{"compound": "a-In–Ga–Zn–O with cation ratio In:Ga:Zn = 4:2:3", "system": "O atom (bonded to 1 In and 3 Zn; 3.71 Å from the defect) at interstitial H (charge -1; as a hydroxyl; nearest metals Zn at 2.3 Å, Zn at 2.3 Å, Zn at 2.5 Å, In at 2.7 Å and In at 3.1 Å)", "method": "r²SCAN", "remark": "not checked against measurements; a learned potential made the glass; it may ionize in a larger cell; metals trap two of the electrons, and in HSE06 such forms are almost never as stable as charge +1; without the cell's charged background, about 0.2 eV higher per unit of positive charge; with the core hole its sign may differ", "O 1s binding energy shift without final-state effects, relative to the O average in the defect-free film [eV]": 0.15, "initial-state chemical shift of the O 1s XPS binding energy from the same atom's defect-free value [eV]": -0.17}
{"compound": "amorphous In-Zn oxide (In:Zn = 1:3)", "system": "O atom (bonded to 1 In and 3 Zn; 3.04 Å from the defect) at interstitial H (charge -1; as a hydroxyl; nearest metals Zn at 2.2 Å, Zn at 2.4 Å, Zn at 2.4 Å, Zn at 2.4 Å and Zn at 2.4 Å)", "method": "r²SCAN", "remark": "not checked against measurements; a learned potential made the glass; it may ionize in a larger cell; metals trap two of the electrons, and in HSE06 such forms are almost never as stable as charge +1; without the cell's charged background, about 0.2 eV higher per unit of positive charge; with the core hole its sign may differ", "O 1s binding energy shift without final-state effects, relative to the O average in the defect-free film [eV]": 0.29, "initial-state chemical shift of the O 1s XPS binding energy from the same atom's defect-free value [eV]": -0.04}
{"compound": "a-InGaZnO4 model prepared by cooling at 3 K/ps", "system": "O atom (bonded to 3 In and 1 Ga; 3.91 Å from the defect) at an O vacancy holding one H (charge -1; as H on metal; the missing O was bonded to 3 In; nearest metals In at 1.6 Å, In at 2.1 Å, In at 2.2 Å, Ga at 2.9 Å and Ga at 3.5 Å)", "method": "r²SCAN", "remark": "not checked against measurements; a learned potential made the glass; metals trap two of the electrons, and in HSE06 such forms are almost never as stable as charge +1; without the cell's charged background, about 0.2 eV higher per unit of positive charge; with the core hole its sign may differ", "O 1s binding energy shift without final-state effects, relative to the O average in the defect-free film [eV]": 0.17, "initial-state chemical shift of the O 1s XPS binding energy from the same atom's defect-free value [eV]": -0.35}
{"compound": "a-In–Ga–Zn–O with cation ratio In:Ga:Zn = 2:1:2", "system": "O atom (of a hydroxyl; neighbours Zn at 2.09 Å (which has 4 O), In at 2.19 Å (6 O), In at 2.20 Å (6 O); H at 0.998 Å; 1.0 Å from the defect) at interstitial H (charge +1; as a hydroxyl; nearest metals In at 2.6 Å, Zn at 2.7 Å, In at 2.7 Å, In at 2.7 Å and In at 2.8 Å)", "method": "r²SCAN", "remark": "not checked against measurements; a learned potential made the glass; without the cell's charged background, about 0.2 eV higher per unit of positive charge; with the core hole its sign may differ", "O 1s binding energy shift without final-state effects, relative to the O average in the defect-free film [eV]": 0.57, "initial-state chemical shift of the O 1s XPS binding energy from the same atom's defect-free value [eV]": 1.39}
{"compound": "a-In–Ga–Zn–O with cation ratio In:Ga:Zn = 1:3:2", "system": "O atom (bonded to 2 Ga and 2 Zn; 2.23 Å from the defect) at an O vacancy holding one H (charge -1; as H on metal; the missing O was bonded to 1 Ga and 3 Zn; nearest metals Ga at 1.6 Å, Zn at 1.6 Å, Ga at 2.0 Å, Ga at 3.2 Å and Ga at 3.3 Å)", "method": "r²SCAN", "remark": "not checked against measurements; a learned potential made the glass; it may ionize in a larger cell; metals trap two of the electrons, and in HSE06 such forms are almost never as stable as charge +1; without the cell's charged background, about 0.2 eV higher per unit of positive charge; with the core hole its sign may differ", "O 1s binding energy shift without final-state effects, relative to the O average in the defect-free film [eV]": -0.03, "initial-state chemical shift of the O 1s XPS binding energy from the same atom's defect-free value [eV]": -0.08}
{"compound": "amorphous indium-gallium oxide (3:1 In:Ga)", "system": "O atom (bonded to 4 In; 3.39 Å from the defect) at interstitial H (charge -1; as a hydroxyl; nearest metals In at 2.6 Å, In at 2.6 Å, In at 2.6 Å, In at 2.8 Å and In at 3.1 Å)", "method": "r²SCAN", "remark": "not checked against measurements; a learned potential made the glass; it may ionize in a larger cell; metals trap two of the electrons, and in HSE06 such forms are almost never as stable as charge +1; includes a lasting rearrangement of the glass; without the cell's charged background, about 0.2 eV higher per unit of positive charge; with the core hole its sign may differ", "O 1s binding energy shift without final-state effects, relative to the O average in the defect-free film [eV]": -0.34, "initial-state chemical shift of the O 1s XPS binding energy from the same atom's defect-free value [eV]": -0.12}
{"compound": "Ga2O3 with an amorphous structure", "system": "O atom (bonded to 3 Ga; to 2 Ga without the defect; 3.66 Å from the defect) at interstitial H (charge -1; as a hydroxyl; nearest metals Ga at 2.6 Å, Ga at 2.6 Å, Ga at 2.8 Å, Ga at 2.9 Å and Ga at 3.1 Å)", "method": "r²SCAN", "remark": "not checked against measurements; a learned potential made the glass; metals trap two of the electrons, and in HSE06 such forms are almost never as stable as charge +1; includes a lasting rearrangement of the glass; without the cell's charged background, about 0.2 eV higher per unit of positive charge; with the core hole its sign may differ", "O 1s binding energy shift without final-state effects, relative to the O average in the defect-free film [eV]": -0.53, "initial-state chemical shift of the O 1s XPS binding energy from the same atom's defect-free value [eV]": 0.00}
{"compound": "monoclinic HfO2(010) sandwiched between W(110) electrodes with 5.6 additional O atoms/nm²", "system": "model's only O atom bonded to two W and one Hf in the monoclinic HfO2(010) in a stack", "method": "PBEsol on r2SCAN geometries", "remark": "atoms' shifts narrowly missed their lab check; one small model of the interface; the shift's zero is unsure by a few tenths of an eV", "initial-state O 1s binding-energy shift (relative to the mean line 3 to 5.5 Å from the metal in the monoclinic HfO2(010)) [eV]": 0.60}
{"compound": "amorphous indium-zinc oxide (1:5 In:Zn)", "system": "O atom (bonded to 4 Zn; 3.05 Å from the defect) at interstitial H (charge -1; as H on metal; nearest metals Zn at 1.6 Å, Zn at 1.7 Å, Zn at 2.4 Å, Zn at 2.6 Å and Zn at 3.1 Å)", "method": "r²SCAN", "remark": "not checked against measurements; a learned potential made the glass; usually not the lowest form at this charge; without the cell's charged background, about 0.2 eV higher per unit of positive charge; with the core hole its sign may differ", "O 1s binding energy shift without final-state effects, relative to the O average in the defect-free film [eV]": -0.04, "initial-state chemical shift of the O 1s XPS binding energy from the same atom's defect-free value [eV]": 0.03}
{"compound": "a-In–Ga–Zn–O with cation ratio In:Ga:Zn = 2:1:1", "system": "O atom (bonded to 1 Ga and 2 Zn; to 1 In, 1 Ga and 2 Zn without the defect; 2.64 Å from the defect) at interstitial H (charge -1; as a hydroxyl; nearest metals In at 2.5 Å, Zn at 2.6 Å, Ga at 2.6 Å, In at 2.6 Å and In at 3.0 Å)", "method": "r²SCAN", "remark": "not checked against measurements; a learned potential made the glass; it may ionize in a larger cell; metals trap two of the electrons, and in HSE06 such forms are almost never as stable as charge +1; includes a lasting rearrangement of the glass; without the cell's charged background, about 0.2 eV higher per unit of positive charge; with the core hole its sign may differ", "O 1s binding energy shift without final-state effects, relative to the O average in the defect-free film [eV]": -0.86, "initial-state chemical shift of the O 1s XPS binding energy from the same atom's defect-free value [eV]": -0.82}
{"compound": "a-In–Ga–Zn–O with cation ratio In:Ga:Zn = 2:2:1", "system": "O atom (bonded to 2 In and 1 Ga; 3.27 Å from the defect) at interstitial H (charge +1; as a hydroxyl; nearest metals In at 2.4 Å, In at 2.6 Å, Ga at 2.7 Å, In at 3.1 Å and In at 3.3 Å)", "method": "r²SCAN", "remark": "not checked against measurements; a learned potential made the glass; includes a lasting rearrangement of the glass; without the cell's charged background, about 0.2 eV higher per unit of positive charge; with the core hole its sign may differ", "O 1s binding energy shift without final-state effects, relative to the O average in the defect-free film [eV]": 0.41, "initial-state chemical shift of the O 1s XPS binding energy from the same atom's defect-free value [eV]": 0.10}
{"compound": "amorphous gallium-zinc oxide (1:1 Ga:Zn)", "system": "O atom (bonded to 2 Ga and 1 Zn; 2.81 Å from the defect) at an O vacancy holding one H (charge +1; as H on metal; the missing O was bonded to 2 Ga and 2 Zn; nearest metals Zn at 1.6 Å, Zn at 1.9 Å, Ga at 3.1 Å, Zn at 3.1 Å and Ga at 3.2 Å)", "method": "r²SCAN", "remark": "not checked against measurements; a learned potential made the glass; includes a lasting rearrangement of the glass; without the cell's charged background, about 0.2 eV higher per unit of positive charge; with the core hole its sign may differ", "O 1s binding energy shift without final-state effects, relative to the O average in the defect-free film [eV]": 0.20, "initial-state chemical shift of the O 1s XPS binding energy from the same atom's defect-free value [eV]": 0.25}
{"compound": "amorphous In-Ga-Zn oxide (In:Ga:Zn = 4:1:1)", "system": "O atom (bonded to 3 In; 3.25 Å from the defect) at an O vacancy holding one H (charge -1; as H on metal; the missing O was bonded to 1 In and 2 Ga; nearest metals Zn at 1.7 Å, In at 1.8 Å, In at 2.3 Å, In at 2.4 Å and Ga at 3.5 Å)", "method": "r²SCAN", "remark": "not checked against measurements; a learned potential made the glass; metals trap two of the electrons, and in HSE06 such forms are almost never as stable as charge +1; without the cell's charged background, about 0.2 eV higher per unit of positive charge; with the core hole its sign may differ", "O 1s binding energy shift without final-state effects, relative to the O average in the defect-free film [eV]": 0.01, "initial-state chemical shift of the O 1s XPS binding energy from the same atom's defect-free value [eV]": -0.14}
{"compound": "amorphous In-Ga-Zn oxide (In:Ga:Zn = 3:1:1)", "system": "O atom (bonded to 3 In; 2.85 Å from the defect) at interstitial H (charge -1; as a hydroxyl; nearest metals In at 2.7 Å, In at 2.7 Å, In at 3.0 Å, In at 3.3 Å and In at 3.5 Å)", "method": "r²SCAN", "remark": "not checked against measurements; a learned potential made the glass; it may ionize in a larger cell; metals trap two of the electrons, and in HSE06 such forms are almost never as stable as charge +1; without the cell's charged background, about 0.2 eV higher per unit of positive charge; with the core hole its sign may differ", "O 1s binding energy shift without final-state effects, relative to the O average in the defect-free film [eV]": 0.11, "initial-state chemical shift of the O 1s XPS binding energy from the same atom's defect-free value [eV]": -0.05}
{"compound": "a-In–Ga–Zn–O with cation ratio In:Ga:Zn = 5:1:3", "system": "O atom (bonded to 3 In and 1 Zn; to 2 In and 1 Zn without the defect; 3.43 Å from the defect) at an O vacancy (charge 0; the missing O was bonded to 4 In; nearest metals In at 1.8 Å, In at 2.2 Å, In at 2.3 Å, In at 2.5 Å and In at 3.7 Å)", "method": "r²SCAN", "remark": "not checked against measurements; a learned potential made the glass; with the core hole its sign may differ", "O 1s binding energy shift without final-state effects, relative to the O average in the defect-free film [eV]": -0.10, "initial-state chemical shift of the O 1s XPS binding energy from the same atom's defect-free value [eV]": -0.03}
{"compound": "a-In–Ga–Zn–O with cation ratio In:Ga:Zn = 1:3:6", "system": "O atom (bonded to 3 Ga; 3.34 Å from the defect) at interstitial H (charge +1; as a hydroxyl; nearest metals Zn at 2.4 Å, Ga at 2.4 Å, Ga at 2.5 Å, Ga at 2.5 Å and Zn at 2.6 Å)", "method": "r²SCAN", "remark": "not checked against measurements; a learned potential made the glass; includes a lasting rearrangement of the glass; without the cell's charged background, about 0.2 eV higher per unit of positive charge; with the core hole its sign may differ", "O 1s binding energy shift without final-state effects, relative to the O average in the defect-free film [eV]": 0.33, "initial-state chemical shift of the O 1s XPS binding energy from the same atom's defect-free value [eV]": 0.56}
{"compound": "In2O3 with an amorphous structure", "system": "O atom (bonded to 3 In; 3.97 Å from the defect) at interstitial H (charge -1; as H on metal; nearest metals In at 1.8 Å, In at 2.0 Å, In at 3.1 Å, In at 3.4 Å and In at 3.4 Å)", "method": "r²SCAN", "remark": "not checked against measurements; a learned potential made the glass; usually not the lowest form at this charge; includes a lasting rearrangement of the glass; without the cell's charged background, about 0.2 eV higher per unit of positive charge; with the core hole its sign may differ", "O 1s binding energy shift without final-state effects, relative to the O average in the defect-free film [eV]": -0.34, "initial-state chemical shift of the O 1s XPS binding energy from the same atom's defect-free value [eV]": -0.14}
{"compound": "amorphous In-Ga-Zn oxide (In:Ga:Zn = 1:1:2)", "system": "O atom (neighbours Ga at 1.89 Å (which has 5 O), Zn at 1.97 Å (4 O), Zn at 2.08 Å (5 O), In at 2.18 Å (5 O)), defect-free, quenched sample 4", "method": "r²SCAN", "remark": "not checked against measurements; a learned potential made the glass", "O 1s binding energy shift without final-state effects, relative to the O average in the defect-free film [eV]": -0.51}
{"compound": "amorphous In-Ga-Zn oxide (In:Ga:Zn = 10:1:1)", "system": "O atom (bonded to 3 In; 2.70 Å from the defect) (the higher in shift of 2 such) at an O vacancy (charge 0; the missing O was bonded to 3 In; nearest metals In at 1.8 Å, In at 2.3 Å, In at 2.3 Å, In at 3.1 Å and In at 3.6 Å)", "method": "r²SCAN", "remark": "not checked against measurements; a learned potential made the glass; it may ionize in a larger cell; with the core hole its sign may differ", "O 1s binding energy shift without final-state effects, relative to the O average in the defect-free film [eV]": 0.55, "initial-state chemical shift of the O 1s XPS binding energy from the same atom's defect-free value [eV]": 0.03}
{"compound": "a-In–Ga–Zn–O with cation ratio In:Ga:Zn = 3:1:2", "system": "interstitial H (charge -1)", "method": "r²SCAN", "remark": "not checked against measurements; a learned potential made the glass; without the cell's charged background, about 0.2 eV higher per unit of positive charge; with the core hole its sign may differ; some sites aren't minima in HSE06; some sites include a lasting rearrangement of the glass; most sites probably have a lower form", "ΔBE(O 1s) (initial state, with defect minus without for the same atoms, mean over O at r ≤ 4 Å from the defect, 22-site average) [eV]": -0.10, "O 1s core-level shift ΔEB in the initial-state approximation, averaged over all O within 4 Å of the defect and referenced to those atoms without the defect (lowest value among 22 sites) [eV]": -0.26, "initial-state ΔEB(O 1s) (mean for the defect's O neighbors within 4 Å, referenced to the same atoms in the defect-free cell, highest of 22 sites) [eV]": 0.01}
{"compound": "amorphous indium-gallium oxide (1:1 In:Ga)", "system": "O atom (bonded to 2 In and 1 Ga; 3.06 Å from the defect) at interstitial H (charge -1; as a hydroxyl; nearest metals Ga at 2.4 Å, In at 2.6 Å, In at 2.7 Å, Ga at 2.8 Å and Ga at 2.9 Å)", "method": "r²SCAN", "remark": "not checked against measurements; a learned potential made the glass; the structure isn't a minimum in HSE06; metals trap two of the electrons, and in HSE06 such forms are almost never as stable as charge +1; includes a lasting rearrangement of the glass; without the cell's charged background, about 0.2 eV higher per unit of positive charge; with the core hole its sign may differ", "O 1s binding energy shift without final-state effects, relative to the O average in the defect-free film [eV]": 0.43, "initial-state chemical shift of the O 1s XPS binding energy from the same atom's defect-free value [eV]": 0.60}
{"compound": "a-In–Ga–Zn–O with cation ratio In:Ga:Zn = 5:1:6", "system": "O atom (bonded to 2 In and 1 Zn; 2.36 Å from the defect) at an O vacancy (charge 0; the missing O was bonded to 3 In; nearest metals In at 1.3 Å, In at 2.2 Å, In at 3.0 Å, Zn at 3.3 Å and In at 3.3 Å)", "method": "r²SCAN", "remark": "not checked against measurements; a learned potential made the glass; includes a lasting rearrangement of the glass; with the core hole its sign may differ", "O 1s binding energy shift without final-state effects, relative to the O average in the defect-free film [eV]": -0.22, "initial-state chemical shift of the O 1s XPS binding energy from the same atom's defect-free value [eV]": -0.09}
{"compound": "amorphous indium-gallium oxide (1:5 In:Ga)", "system": "O atom (bonded to 3 Ga; 3.33 Å from the defect) at an O vacancy holding two H (charge 0; as two H on metals; the missing O was bonded to 1 In and 3 Ga; nearest metals Ga at 2.1 Å, Ga at 2.1 Å, In at 2.3 Å, Ga at 2.8 Å and In at 3.5 Å)", "method": "r²SCAN", "remark": "not checked against measurements; a learned potential made the glass; with the core hole its sign may differ", "O 1s binding energy shift without final-state effects, relative to the O average in the defect-free film [eV]": -0.06, "initial-state chemical shift of the O 1s XPS binding energy from the same atom's defect-free value [eV]": -0.03}
{"compound": "amorphous indium-zinc oxide (1:2 In:Zn)", "system": "O atom (bonded to 2 In and 2 Zn; 2.38 Å from the defect) at interstitial H (charge +1; as a hydroxyl; nearest metals Zn at 2.4 Å, Zn at 2.6 Å, Zn at 2.6 Å, In at 2.7 Å and Zn at 2.8 Å)", "method": "r²SCAN", "remark": "not checked against measurements; a learned potential made the glass; without the cell's charged background, about 0.2 eV higher per unit of positive charge; with the core hole its sign may differ", "O 1s binding energy shift without final-state effects, relative to the O average in the defect-free film [eV]": 0.24, "initial-state chemical shift of the O 1s XPS binding energy from the same atom's defect-free value [eV]": 0.11}
{"compound": "amorphous Ga-Zn oxide (Ga:Zn = 2:1)", "system": "O atom (bonded to 3 Ga; 2.46 Å from the defect) at an O vacancy holding two H (charge 0; as two H on metals; the missing O was bonded to 3 Ga; nearest metals Ga at 1.9 Å, Ga at 2.0 Å, Ga at 2.4 Å, Ga at 3.3 Å and Ga at 3.4 Å)", "method": "r²SCAN", "remark": "not checked against measurements; a learned potential made the glass; with the core hole its sign may differ", "O 1s binding energy shift without final-state effects, relative to the O average in the defect-free film [eV]": 0.07, "initial-state chemical shift of the O 1s XPS binding energy from the same atom's defect-free value [eV]": 0.15}
{"compound": "a-In–Ga–Zn–O with cation ratio In:Ga:Zn = 1:4:1", "system": "O atom (bonded to 2 Ga and 1 Zn; 3.84 Å from the defect) at interstitial H (charge -1; as H on metal; nearest metals Zn at 1.6 Å, Ga at 1.8 Å, Ga at 2.7 Å, Ga at 3.4 Å and Ga at 3.4 Å)", "method": "r²SCAN", "remark": "not checked against measurements; a learned potential made the glass; usually not the lowest form at this charge; without the cell's charged background, about 0.2 eV higher per unit of positive charge; with the core hole its sign may differ", "O 1s binding energy shift without final-state effects, relative to the O average in the defect-free film [eV]": -0.13, "initial-state chemical shift of the O 1s XPS binding energy from the same atom's defect-free value [eV]": 0.00}